Calculated properties

CH2C(O)CC(CH)O* on Mo(110) by rev-vdW-DF2 -> shortest bond from adsorbate C to surface Mo 2.21 Å, shortest bond from adsorbate O to surface Mo 2.15 Å, longest C-C bond length within the adsorbate 1.47 Å, longest C-O bond length within the adsorbate 1.41 Å
cyclo[CH2CH2CHCHCH] adsorbed on Mo/N-terminated β-Mo2N(001) by rev-vdW-DF2 -> shortest bond from adsorbate C to surface Mo 2.22 Å, shortest bond from adsorbate H to surface Mo 2.00 Å, longest C-H bond length within the adsorbate 1.17 Å, longest C-C bond length within the adsorbate 1.55 Å